DFT results

1. Bi4Pd8Se (Pmm2, orthorhombic): r²SCAN width of hyperbolic range 0.00 eV, mean interband ε2 from 800 to 2500 nm 54
2. Mg2In3Sn3 (Pmmm): r²SCAN width of hyperbolic range 0.00 eV, mean interband ε2 from 800 to 2500 nm 72
3. Mo2AsP3 (Cm): r²SCAN width of hyperbolic range 0.03 eV, mean interband ε2 from 800 to 2500 nm 9.3
4. Zn2NiSr (Cmcm, orthorhombic): r²SCAN width of hyperbolic range 0.00 eV, mean interband ε2 from 800 to 2500 nm 30
5. In3Au5Ba2 (P-4m2, tetragonal): r²SCAN width of hyperbolic range 0.00 eV, mean interband ε2 from 800 to 2500 nm 33
6. Bi3Au4Pd2 (C2/m, monoclinic): r²SCAN width of hyperbolic range 0.00 eV, mean interband ε2 from 800 to 2500 nm 39
7. AlFe3 (R-3m, rhombohedral): r²SCAN width of hyperbolic range 0.00 eV, mean interband ε2 from 800 to 2500 nm 41
8. Au4Ba3Si4 (C2/m, monoclinic): r²SCAN width of hyperbolic range 0.00 eV, mean interband ε2 from 800 to 2500 nm 27
9. Ga3Y2 (Fdd2, orthorhombic): r²SCAN width of hyperbolic range 0.00 eV, mean interband ε2 from 800 to 2500 nm 35
10. CdHg4F12 (I4/mmm, tetragonal): r²SCAN width of hyperbolic range 0.30 eV, mean interband ε2 from 800 to 2500 nm 1.8
11. InAg5Ca6 (Cmmm, orthorhombic): r²SCAN width of hyperbolic range 0.00 eV, mean interband ε2 from 800 to 2500 nm 25
12. Hf4GaC2Bi (P-6m2, hexagonal): r²SCAN width of hyperbolic range 0.00 eV, mean interband ε2 from 800 to 2500 nm 36
13. GaPd5Y6 (Cmmm, orthorhombic): r²SCAN width of hyperbolic range 0.00 eV, mean interband ε2 from 800 to 2500 nm 26
14. ZnPd3Hf8 (P4/mmm, tetragonal): r²SCAN width of hyperbolic range 0.00 eV, mean interband ε2 from 800 to 2500 nm 30
15. ZnIrRuY2 (Imm2, orthorhombic): r²SCAN width of hyperbolic range 0.00 eV, mean interband ε2 from 800 to 2500 nm 33
16. Al5Pt3Ba (Cmcm, orthorhombic): r²SCAN width of hyperbolic range 0.00 eV, mean interband ε2 from 800 to 2500 nm 36